With HISS, we obtain for V_O–Cl complex near the a-La₂O₃/a-SiO₂ interface (1.8 Å into the amorphous La2O3 from interface 1) (remark: one site in one model; a nearby site is lower; a lower state of another sort isn't counted; includes a wider rearrangement of the stack; not checked against measurements) a binding energy with respect to atomic Cl (positive = exothermic binding), q = +1 → +1 of 5.70 eV.

Calculations on a regular Si-Si bond with added Cl near the interface of Si4O5N2 on Si(001) (1.0 Å into the Si from interface 1) with hybrid DFT (HSE06) (remark: one site in one model; the passivant doesn't stay bonded at the defect; not checked against measurements) yield an E_bind (isolated Cl atom reference, E_F = E_CBM(Si), > 0 if bound) of 2.32 eV.

Calculations on a near-interface V_O–Cl defect in the o-HfO₂(100)/a-SiO₂ stack (0.7 Å into the orthorhombic HfO2 from interface 1) with hybrid DFT (HSE06) (remark: one site in one model; not checked against measurements) yield a binding energy with respect to atomic Cl (positive = exothermic binding), q = +1 → +1 of 3.25 eV, a binding energy with respect to atomic Cl (positive = exothermic binding), q = 0 → 0 of 2.55 eV and a binding energy (positive if bound) relative to a free Cl atom (Fermi level at the CBM of orthorhombic HfO2) of 3.16 eV.

With DFT (r2SCAN), we obtain for a Si dangling bond (backed by three Si) with added Cl near the interface of HfSiO4 on Si(001) (0.7 Å into the Si from interface 1, the upper (001) face of Si against HfSiO4) (remark: one site in one model; the site was built around H, so may be tight; a lower structure may be missing; not checked against measurements) a binding energy with respect to atomic Cl (positive = exothermic binding), q = 0 → 0 of 3.51 eV, a binding energy relative to an isolated Cl atom with the Fermi level at the Si valence band maximum (positive = bound) of 3.51 eV, a binding energy relative to an isolated Cl atom with the Fermi level at Si midgap (positive = bound) of 3.51 eV and an E_bind (isolated Cl atom reference, E_F = E_CBM(Si), > 0 if bound) of 3.43 eV.

Calculations on a C dangling bond (backed by three Si) with added Cl near the interface of SiO2 on the polar faces of 4H-SiC (0.9 Å into the 4H-SiC from interface 2, the C face, (000-1), of 4H-SiC against SiO2) with hybrid DFT (HSE06) (remark: one site in one model; the site was built around H, so may be tight; a lower structure may be missing; not checked against measurements) yield a binding energy with respect to atomic Cl (positive = exothermic binding), q = 0 → 0 of 0.74 eV, a chlorine binding energy referenced to the isolated atom (ε_F = E_VBM of 4H-SiC, positive if favorable) of 0.74 eV, a chlorine binding energy referenced to the isolated atom (Fermi energy at the center of the 4H-SiC bandgap, positive if favorable) of 0.74 eV and a Cl binding energy E_b (free-atom reference, positive if bound, E_F at the 4H-SiC CBM) of -0.53 eV.

With DFT (r2SCAN), we obtain for a Ge dangling bond (backed by two Si and one Ge) with added Cl near the interface of SiO2 on relaxed Si0.5Ge0.5(001) (0.9 Å into the Si0.5Ge0.5 from interface 1) (remark: one site in one model; the site was built around H, so may be tight; a lower structure may be missing; not checked against measurements) a binding energy with respect to atomic Cl (positive = exothermic binding), q = 0 → 0 of 3.50 eV, a Cl binding energy E_b (free-atom reference, E_F at the Si₀.₅Ge₀.₅ VBM, positive = bound) of 3.50 eV, a Cl binding energy relative to the gas-phase atom (positive when bound, E_F midway between the VBM and CBM of Si₀.₅Ge₀.₅) of 3.29 eV and a Cl binding energy E_b (free-atom reference, positive if bound, E_F at the Si₀.₅Ge₀.₅ CBM) of 3.00 eV.

Calculations on a Si dangling bond (backed by two Si and one Ge) with added Cl near the interface of HfO2/SiO2 on Si0.5Ge0.5(001) strained to Si (0.6 Å into the Si0.5Ge0.5 from interface 1, the upper (001) face of Si0.5Ge0.5 against SiO2) with hybrid DFT (HSE06) (remark: one site in one model; the site was built around H, so may be tight; a lower structure may be missing; not checked against measurements) yield a binding energy with respect to atomic Cl (positive = exothermic binding), q = 0 → 0 of 4.04 eV, a Cl binding energy E_b (free-atom reference, E_F at the Si₀.₅Ge₀.₅ VBM, positive = bound) of 4.04 eV, a Cl binding energy relative to the gas-phase atom (positive when bound, E_F midway between the VBM and CBM of Si₀.₅Ge₀.₅) of 3.97 eV and a Cl binding energy E_b (free-atom reference, positive if bound, E_F at the Si₀.₅Ge₀.₅ CBM) of 3.60 eV.

Calculations on an interfacial In dangling bond backed by two P and one O, with Cl added, in HfO₂ on In-terminated InP(001) (1.0 Å into the InP from interface 2, the lower cation-terminated (001) face of InP against HfO2) with DFT (r2SCAN) (remark: one site in one model; the site was built around H, so may be tight; a lower structure may be missing; the passivant also bonds to other atoms; not checked against measurements) yield a Cl binding energy E_b (free-atom reference, E_F at the InP VBM, positive = bound) of 2.51 eV, a Cl binding energy relative to the gas-phase atom (positive when bound, E_F midway between the VBM and CBM of InP) of 2.70 eV and a Cl binding energy E_b (free-atom reference, positive if bound, E_F at the InP CBM) of 3.20 eV.